{"formula": "Sc4Rh8TlInAl2", "sg": "I4/mmm", "xc": "BEEF-vdW", "electronic DOS in a window of about ±0.4 eV centered on the Fermi energy [states/eV per atom]": 0.345, "ΔE_mix vs. P4/mmm Sc2Rh4InAl and P4/mmm Sc2Rh4TlAl [meV atom⁻¹]": 0.269}
{"formula": "NbPd5Zn", "sg": "P4/mmm", "xc": "r2SCAN+SOC", "electronic DOS in a window of about ±0.4 eV centered on the Fermi energy [states/eV per atom]": 0.236}